clean RuAl(110) slab, Si atom (bonded to 3 H and N) of intact adsorbed SiH3(NiPr2), coverage 1.00 per nm² by PBEsol ΔSCF on r2SCAN+rVV10 geometries (remark: its lab check passed, but had no case like this; at best metastable, as a reacted form is lower; the hole is probably overscreened in this small cell; a charge-transfer final state, so the main line may lie higher) => core-level Si 2p3/2 binding energy (from the Fermi level, calibrated to one measured line) 101.03 eV
yttrium-doped wurtzite AlN (16.7% of cation sites), (0001) film at 0% biaxial strain, one quasi-random Al40Y8N48 cell by r2SCAN+rVV10 => volume per cation site 22.84 Å³, c/a ratio 1.574, mean internal parameter u 0.3868, mean in-plane stress (positive if tensile) 0.0 GPa
gas-phase ion-pair formation e⁻ + Si(OMe)4 → Si(OMe)3⁺ + OCH3⁻ + e⁻ by B2GP-PLYP-D3(BJ)//ωB97X-D3(BJ) (remark: not checked against measurements) => thermochemical threshold energy at 0 K 9.79 eV
the reaction CH3NH* → CH2NH* + H* on Al/Ir-terminated IrAl(110) by r2SCAN+rVV10//rev-vdW-DF2 (remark: the same calculation in rev-vdW-DF2 missed its lab check) => activation barrier from the adsorbed reactant 0.53 eV